Simulation summary

KCo3O6 in Pmm2, no. 25
functional: DFT-r2SCAN
total magnetic moment per atom: 0.00 μ_B/atom

ordered InSe0.5S0.5 in R3m, no. 160
functional: r2SCAN+rVV10
total magnetic moment per atom: 0.00 μ_B/atom

Sr12Ca4BiAs3Te10 in Pm, no. 6
functional: r2SCAN+rVV10
total magnetic moment per atom: 0.00 μ_B/atom

PtAlTe in P21/c
functional: r2SCAN+rVV10
total magnetic moment per atom: 0.00 μ_B/atom

KGe3P3 in C2/m, no. 12
functional: r2SCAN+rVV10
total magnetic moment per atom: 0.00 μ_B/atom

ScTa28Sb4Se4 in P-42m
functional: DFT-r2SCAN
total magnetic moment per atom: 0.00 μ_B/atom

LaMn3Fe4O12 in Im-3, no. 204
functional: r2SCAN+U
total magnetic moment per atom: 0.00 μ_B/atom

Mg3Ge3V2O12 in I212121
functional: r2SCAN+U
total magnetic moment per atom: 0.00 μ_B/atom

Rb6In2NHS5 in P1, no. 1
functional: r2SCAN+rVV10
total magnetic moment per atom: 0.00 μ_B/atom

PdPtSi2 in Pmn21
functional: DFT-r2SCAN
total magnetic moment per atom: 0.00 μ_B/atom

V6Ni16Si7 G-phase
functional: DFT-r2SCAN
total magnetic moment per atom: 0.12 μ_B/atom

La5B4N9 in Pbcm, no. 57
functional: DFT-r2SCAN
total magnetic moment per atom: 0.00 μ_B/atom